First-principles data

formula & symmetry & method & energy above the convex hull [meV/atom] & E_coh [eV atom⁻¹] & theoretical density [g cm⁻³] \\
\hline
trigonal Li₂TcF₆ & P3̄1m, no. 162 & DFT (r2SCAN) & 0.0 & 4.47 & 4.00 \\